Calculated properties

At the HSE06 on r2SCAN geometries level, AlP (F-43m) with Mg on 6.25% of the Al sites (1.5×10²¹ cm⁻³) (periodic array of neutral dopants, at the undoped r2SCAN lattice, no spin-orbit coupling) (remark: this method missed its lab check) shows an optical m* for p-type carriers of 0.690 m_0 and a plasma energy E$_{p}$ without background dielectric screening of 1.74 eV.
According to LAK on r2SCAN+rVV10 geometries, V-doped 2H-MoSe$_{2}$ (P63/mmc) with 4.17% of Mo sites substituted (6.7×10²⁰ cm⁻³) (layered bulk crystal, periodic neutral dopants, pristine r2SCAN+rVV10 cell, no SOC) (remark: the same calculation in HSE06 missed its lab check; the sampled k-points may miss some valleys) has an optical m* for p-type carriers of 1.09 m_0 and a plasma energy E$_{p}$ without background dielectric screening of 0.921 eV.